diamond cubic Si (space group Fd-3m), interstitial Y, charge +2, spin 1/2, about C3v symmetry, nucleus: Si with 4 Si at 2.31 to 2.54 Å and 1 Y at 2.55 Å, 2.55 Å from the atom with the most spin
functional: r2SCAN on HSE06 geometries
remark: the isotropic part lacks core polarization
²⁹Si isotropic hf coupling (A_xx + A_yy + A_zz)/3: -97.1 MHz
²⁹Si dipolar hyperfine coupling T (A∥ = a_iso + 2T): -4.55 MHz